Calculated properties

LDA run on CaScSn6 in P4/mmm finished: density of states within about 0.4 eV of the Fermi level = 0.467 states/eV per atom